Computed values

Crystal & System & Theory & Remark & Result \\
\hline
MoSi₂(101̄1) surface reaction C₂H₄* → CH₂CH* + H* (hexagonal crystal structure, Si-terminated slab) & - & harmonic transition-state theory on rev-vdW-DF2 & this method missed its lab check on barriers & log10 of the forward rate constant in s⁻¹ (200 °C) 6.2; log10 of the forward rate constant in s⁻¹ (300 °C) 7.3; log10 of the forward rate constant in s⁻¹ (400 °C) 8.1; log10 of the backward rate constant in s⁻¹ (300 °C, per site at unit coverages) 7.6; log10 of the reaction probability per collision from the gas (300 °C) 0.0 \\
elementary step CH₂C(CH)O* + * → CH₂C(C)O* + H* on Ru(0001) & - & harmonic transition-state theory on rev-vdW-DF2 & this method missed its lab check on barriers & log10 of the forward rate constant in s⁻¹ (200 °C) 10.2; log10 of the forward rate constant in s⁻¹ (300 °C) 10.7; log10 of the forward rate constant in s⁻¹ (400 °C) 11.1; log10 of the backward rate constant in s⁻¹ (300 °C, per site at unit coverages) 7.6 \\
N(CH₃)₂ ligand loss from Al(N(CH₃)₂)F* to give AlF* and N(CH₃)₂* on the Al-terminated (100) surface of RuAl & - & harmonic transition-state theory on optB88-vdW//rev-vdW-DF2 & the same calculation in rev-vdW-DF2 missed its lab check on barriers & log10 of the forward rate constant in s⁻¹ (200 °C) 2.4; log10 of the forward rate constant in s⁻¹ (300 °C) 4.4; log10 of the forward rate constant in s⁻¹ (400 °C) 5.8; log10 of the backward rate constant in s⁻¹ (300 °C, per site at unit coverages) 9.9 \\
reaction Cu(acac)* + O* → Cu(CH3C(O)CHC(CH2)O)* + OH* on Cu(111) & acac: acetylacetonate & harmonic transition-state theory on r²SCAN+rVV10//rev-vdW-DF2 & the same calculation in rev-vdW-DF2 missed its lab check on barriers & log10 of the forward rate constant in s⁻¹ (200 °C, per site at unit coverages) 6.9; log10 of the forward rate constant in s⁻¹ (300 °C, per site at unit coverages) 7.7; log10 of the forward rate constant in s⁻¹ (400 °C, per site at unit coverages) 8.3; log10 of the backward rate constant in s⁻¹ (300 °C, per site at unit coverages) 6.5 \\
dissociation step *Mo(PF₂)(PF₃)₃ → *Mo(PF₂)(PF₃)₂ + *PF₃ on the (110) facet of Mo & - & harmonic transition-state theory on rev-vdW-DF2 & this method missed its lab check on barriers; no saddle, as the path falls straight to the products & log10 of the forward rate constant in s⁻¹ (200 °C) 10.6; log10 of the forward rate constant in s⁻¹ (300 °C) 11.1; log10 of the forward rate constant in s⁻¹ (400 °C) 11.5; log10 of the backward rate constant in s⁻¹ (300 °C, per site at unit coverages) 7.7 \\
dissociation step *Rh(CH₂CHCH₂)(CO)₂ → *Rh(CH₂CHCH₂)(CO) + *CO on the (111) facet of Rh & - & harmonic transition-state theory on optB88-vdW//rev-vdW-DF2 & the same calculation in rev-vdW-DF2 missed its lab check on barriers & log10 of the forward rate constant in s⁻¹ (200 °C) 10.6; log10 of the forward rate constant in s⁻¹ (300 °C) 11.1; log10 of the forward rate constant in s⁻¹ (400 °C) 11.4; log10 of the backward rate constant in s⁻¹ (300 °C, per site at unit coverages) 10.0; log10 of the reaction probability per collision from the gas (300 °C) 0.0 \\
*CNH → *CN + *H on the Hf/N-terminated HfN(100) facet & - & harmonic transition-state theory on r²SCAN+rVV10//rev-vdW-DF2 & the same calculation in rev-vdW-DF2 missed its lab check on barriers; the program warned about an electronic state & log10 of the forward rate constant in s⁻¹ (200 °C) 5.8; log10 of the forward rate constant in s⁻¹ (300 °C) 7.1; log10 of the forward rate constant in s⁻¹ (400 °C) 8.1; log10 of the backward rate constant in s⁻¹ (300 °C, per site at unit coverages) -3.6 \\
*AlH₃F → *AlH₃ + *F on the Al/Ir-terminated IrAl(110) facet & - & harmonic transition-state theory on RPBE//rev-vdW-DF2 & - & log10 of the forward rate constant in s⁻¹ (200 °C) -1.1; log10 of the forward rate constant in s⁻¹ (300 °C) 1.4; log10 of the forward rate constant in s⁻¹ (400 °C) 3.1 \\
elementary step AlH(CH₃)* → AlH* + CH₃* on Al₃Sc(111) with mixed Al/Sc termination & - & harmonic transition-state theory on rev-vdW-DF2 & this method missed its lab check on barriers & log10 of the forward rate constant in s⁻¹ (200 °C) -1.2; log10 of the forward rate constant in s⁻¹ (300 °C) 1.1; log10 of the forward rate constant in s⁻¹ (400 °C) 2.7; log10 of the backward rate constant in s⁻¹ (300 °C, per site at unit coverages) 5.8 \\
*AlF₂ → *AlF + *F on the Al/Co-terminated CoAl(110) facet & - & harmonic transition-state theory on optB88-vdW//rev-vdW-DF2 & the same calculation in rev-vdW-DF2 missed its lab check on barriers & log10 of the forward rate constant in s⁻¹ (200 °C) 5.7; log10 of the forward rate constant in s⁻¹ (300 °C) 7.0; log10 of the forward rate constant in s⁻¹ (400 °C) 7.9; log10 of the backward rate constant in s⁻¹ (300 °C, per site at unit coverages) 11.7 \\
surface reaction cyclo[C(CH)CCCHCH](ads) → CHCCHCHCC(ads) on PtSi(011) with Si termination (b < a < c setting) & - & harmonic transition-state theory on optB88-vdW//rev-vdW-DF2 & the same calculation in rev-vdW-DF2 missed its lab check on barriers & log10 of the forward rate constant in s⁻¹ (200 °C) -12.8; log10 of the forward rate constant in s⁻¹ (300 °C) -8.0; log10 of the forward rate constant in s⁻¹ (400 °C) -4.7; log10 of the backward rate constant in s⁻¹ (300 °C) -4.4 \\
the reaction SiCl3F* → SiCl3* + F* on Si-terminated tetragonal WSi2(112) & - & harmonic transition-state theory on r²SCAN+rVV10//rev-vdW-DF2 & the same calculation in rev-vdW-DF2 missed its lab check on barriers; a lower path, on which other bonds change too, may exist; only an estimate, as no saddle converged & log10 of the forward rate constant in s⁻¹ (200 °C) 3.1; log10 of the forward rate constant in s⁻¹ (300 °C) 4.7; log10 of the forward rate constant in s⁻¹ (400 °C) 5.8; log10 of the backward rate constant in s⁻¹ (300 °C, per site at unit coverages) -7.3; log10 of the reaction probability per collision from the gas (300 °C) -8.2 \\
TaF₂* → TaF* + F* on the Al-terminated Al₃Ta(110) surface & - & harmonic transition-state theory on optB88-vdW//rev-vdW-DF2 & the same calculation in rev-vdW-DF2 missed its lab check on barriers; DFT didn't follow the whole path & log10 of the forward rate constant in s⁻¹ (200 °C) 6.1; log10 of the forward rate constant in s⁻¹ (300 °C) 7.2; log10 of the forward rate constant in s⁻¹ (400 °C) 8.0; log10 of the backward rate constant in s⁻¹ (300 °C, per site at unit coverages) 9.1 \\
the reaction CH3CH2CH* → CH3CH2C* + H* on Si/Ti-terminated C54-TiSi2(131) (axes a < b < c) & - & harmonic transition-state theory on optB88-vdW//rev-vdW-DF2 & the same calculation in rev-vdW-DF2 missed its lab check on barriers & log10 of the forward rate constant in s⁻¹ (200 °C) 5.1; log10 of the forward rate constant in s⁻¹ (300 °C) 6.5; log10 of the forward rate constant in s⁻¹ (400 °C) 7.5; log10 of the backward rate constant in s⁻¹ (300 °C, per site at unit coverages) 8.0 \\
elementary step HCO* → CH* + O* on CH-precovered Ir(111) (5.8 CH/nm²) & cell cross-section 1.03 nm^2 & harmonic transition-state theory on r²SCAN+rVV10//rev-vdW-DF2 & the same calculation in rev-vdW-DF2 missed its lab check on clean surfaces' barriers; the barrier may be too high, as the path starts above the reactants' lowest state & log10 of the forward rate constant in s⁻¹ (200 °C) -7.3; log10 of the forward rate constant in s⁻¹ (300 °C) -3.7; log10 of the forward rate constant in s⁻¹ (400 °C) -1.2; log10 of the backward rate constant in s⁻¹ (300 °C, per site at unit coverages) -1.8 \\
elementary step Co(CH₂CHCH₂)(CO)₃* → Co(CH₂CHCH₂)(CO)₂* + CO* on CoSi(100) with mixed Co/Si termination & - & harmonic transition-state theory on rev-vdW-DF2 & this method missed its lab check on barriers & log10 of the forward rate constant in s⁻¹ (200 °C) 9.9; log10 of the forward rate constant in s⁻¹ (300 °C) 10.6; log10 of the forward rate constant in s⁻¹ (400 °C) 11.1; log10 of the backward rate constant in s⁻¹ (300 °C, per site at unit coverages) -7.7; log10 of the reaction probability per collision from the gas (300 °C) 0.0 \\
Al(N(CH₃)₂)I(ads) → Al(N(CH₃)₂)(ads) + I(ads) on γ-TiAl(110) (Al termination) & - & harmonic transition-state theory on RPBE//rev-vdW-DF2 & the saddle has no imaginary mode on a rigid slab & log10 of the forward rate constant in s⁻¹ (200 °C) 3.9; log10 of the forward rate constant in s⁻¹ (300 °C) 5.4; log10 of the forward rate constant in s⁻¹ (400 °C) 6.5; log10 of the backward rate constant in s⁻¹ (300 °C, per site at unit coverages) 11.5 \\
the reaction SiH3OCH(CH2N(CH3)2)(CH3)* → SiH2OCH(CH2N(CH3)2)(CH3)* + H* on Ni/Si-terminated NiSi(010) (axes b < a < c) & - & harmonic transition-state theory on rev-vdW-DF2 & this method missed its lab check on barriers; it probably has a faster way to split & log10 of the forward rate constant in s⁻¹ (200 °C) 12.9; log10 of the forward rate constant in s⁻¹ (300 °C) 13.0; log10 of the forward rate constant in s⁻¹ (400 °C) 13.0; log10 of the backward rate constant in s⁻¹ (300 °C, per site at unit coverages) 6.4; log10 of the reaction probability per collision from the gas (300 °C) 0.0 \\
the reaction CH3CCHCCH3* → CH3CCHCCH2* + H* on Al-terminated θ-CuAl2(001) & - & harmonic transition-state theory on optB88-vdW//rev-vdW-DF2 & the same calculation in rev-vdW-DF2 missed its lab check on barriers & log10 of the forward rate constant in s⁻¹ (200 °C) 1.8; log10 of the forward rate constant in s⁻¹ (300 °C) 3.7; log10 of the forward rate constant in s⁻¹ (400 °C) 5.0; log10 of the backward rate constant in s⁻¹ (300 °C, per site at unit coverages) 3.2 \\
Ir–F bond breaking in IrF* to yield Ir* and F* on Si-terminated IrSi(011) (crystal axes b < a < c) & - & harmonic transition-state theory on RPBE//rev-vdW-DF2 & the saddle has no imaginary mode on a rigid slab; an earlier saddle may be higher & log10 of the forward rate constant in s⁻¹ (200 °C) 7.0; log10 of the forward rate constant in s⁻¹ (300 °C) 7.9; log10 of the forward rate constant in s⁻¹ (400 °C) 8.5; log10 of the backward rate constant in s⁻¹ (300 °C, per site at unit coverages) 0.0 \\
the reaction Ti(N(CH3)2)2* → Ti(CH3NCH2)(N(CH3)2)* + H* on Si-terminated TiSi(210) (axes b < c < a) & - & harmonic transition-state theory on optB88-vdW//rev-vdW-DF2 & the same calculation in rev-vdW-DF2 missed its lab check on barriers; the barrier may be too low, as DFT didn't follow the whole path & log10 of the forward rate constant in s⁻¹ (200 °C) 6.7; log10 of the forward rate constant in s⁻¹ (300 °C) 7.8; log10 of the forward rate constant in s⁻¹ (400 °C) 8.6; log10 of the backward rate constant in s⁻¹ (300 °C, per site at unit coverages) 7.8 \\
*SiH₂CH₃ → *SiHCH₃ + *H on the Co/Si-terminated CoSi₂(110) facet & - & harmonic transition-state theory on r²SCAN+rVV10//rev-vdW-DF2 & the same calculation in rev-vdW-DF2 missed its lab check on barriers & log10 of the forward rate constant in s⁻¹ (200 °C) 11.6; log10 of the forward rate constant in s⁻¹ (300 °C) 11.9; log10 of the forward rate constant in s⁻¹ (400 °C) 12.2; log10 of the backward rate constant in s⁻¹ (300 °C, per site at unit coverages) 10.3 \\
the reaction Mo((CH3)3CN)(N(CH3)2)* → Mo((CH3)3CN)* + N(CH3)2* on Si-terminated Mo5Si3(110) & - & harmonic transition-state theory on RPBE//rev-vdW-DF2 & a ligand is bound by another atom than usual; the barrier may be too low, as DFT didn't follow the whole path & log10 of the forward rate constant in s⁻¹ (200 °C) 8.0; log10 of the forward rate constant in s⁻¹ (300 °C) 9.0; log10 of the forward rate constant in s⁻¹ (400 °C) 9.8 \\
reaction Al(CH3CH(CH2)CH3)(Cp)* → Al(Cp)* + CH3CH(CH2)CH3* on Al-terminated Al3Ti(110) & - & harmonic transition-state theory on optB88-vdW//rev-vdW-DF2 & the same calculation in rev-vdW-DF2 missed its lab check on barriers; no saddle, as the path falls straight to the products & log10 of the forward rate constant in s⁻¹ (200 °C) 12.0; log10 of the forward rate constant in s⁻¹ (300 °C) 12.1; log10 of the forward rate constant in s⁻¹ (400 °C) 12.2; log10 of the backward rate constant in s⁻¹ (300 °C, per site at unit coverages) 11.8 \\